{"formula": "In₃VO₇", "sg": "R3m", "case": "(0001)-plane biaxial strain: -2%", "xc": "HSE06", "calculated VBM–CBM gap [eV]": 4.34}